1. Co3Cu2 [Immm], +1.6% uniaxial strain along [100], other dimensions held: MEAM (force field) E(ε) − E(0) 2.575 meV per atom, tension-positive uniaxial stress 4.267 GPa
2. alpha-ThSi2-type SrSi2, -3% biaxial strain in the (110) plane: PET-OMat-S (machine-learned potential) E(ε) − E(0) 18.84 meV per atom, mean biaxial stress (tension positive) -4.570 GPa
3. tetragonal WB, -4.5% uniaxial strain along [001], other dimensions held: PET-OMAD-S (machine-learned potential) E(ε) − E(0) 38.29 meV per atom, tension-positive uniaxial stress -28.61 GPa
4. ZrSnS2Se2 [Pm], +1.2% biaxial strain in the (100) plane: PBE+D3(BJ) E(ε) − E(0) 2.433 meV per atom, mean biaxial stress (tension positive) 1.374 GPa
5. orthorhombic Zr3AlN [Cmcm, no. 63], -1.5% biaxial strain in the (001) plane: SevenNet-0 (machine-learned potential) E(ε) − E(0) 4.922 meV per atom, mean biaxial stress (tension positive) -3.050 GPa
6. trigonal GaAlN2 [P3m1, no. 156], +2.25% shear strain between [11-20] and [1-100]: MACE-MPA-0 (machine-learned potential) E(ε) − E(0) 1.842 meV per atom, tangential stress 2.349 GPa
7. trigonal TiMoN2 [P-3m1, no. 164], +2% uniaxial strain along [1-100]: MACE-MPA-0 (machine-learned potential) E(ε) − E(0) 5.234 meV per atom, tension-positive uniaxial stress 8.288 GPa
8. InAlN2 [I-42d], +3.6% biaxial strain in the (001) plane, other dimensions held: PBEsol+D3(BJ) E(ε) − E(0) 35.21 meV per atom, mean biaxial stress (tension positive) 11.88 GPa
9. orthorhombic YSc3AlN5 [Imm2, no. 44], +1.2% biaxial strain in the (010) plane: DFT (PBEsol) E(ε) − E(0) 4.259 meV per atom, mean biaxial stress (tension positive) 5.066 GPa
10. trigonal In4Ga3AlN8 [P3m1, no. 156], -1% biaxial strain in the (11-20) plane: MACE-MPA-0 (machine-learned potential) E(ε) − E(0) 2.102 meV per atom, mean biaxial stress (tension positive) -2.443 GPa
11. Ba2PrSbO6 [Fm-3m], +2.4% biaxial strain in the (110) plane: SevenNet-l3i5 (machine-learned potential) E(ε) − E(0) 11.29 meV per atom, mean biaxial stress (tension positive) 4.316 GPa
12. monoclinic BiSb3SeTe5 [Cm, no. 8], +1.2% biaxial strain in the (100) plane: MACE-MPA-0+D3(BJ) (machine-learned potential) E(ε) − E(0) 1.513 meV per atom, mean biaxial stress (tension positive) 0.636 GPa
13. monoclinic W2MoSi6 [C2/m, no. 12], +1.2% uniaxial strain along [001]: DFT (PBE) E(ε) − E(0) 2.151 meV per atom, tension-positive uniaxial stress 4.298 GPa
14. trigonal HgMg3S2Se2 [P3m1, no. 156], -1% biaxial strain in the (11-20) plane: TPSS E(ε) − E(0) 1.135 meV per atom, mean biaxial stress (tension positive) -0.687 GPa
15. NaMnVF6 [P42nm], +0.5% biaxial strain in the (001) plane: CHGNet 0.3.0 (machine-learned potential) E(ε) − E(0) 0.161 meV per atom, mean biaxial stress (tension positive) 0.374 GPa
16. InS, sheet, +3% biaxial strain in its plane: PBEsol+D3 E(ε) − E(0) 13.50 meV per atom, average in-plane stress σ_2D (+ tensile, − compressive) 2.108 N/m